Q: What does PET-MAD-S 1.6 (machine-learned potential) give for Al3 Mo1 Ti2 (space group Cmmm, #65)?
A: The volume is 16 Å3/atom.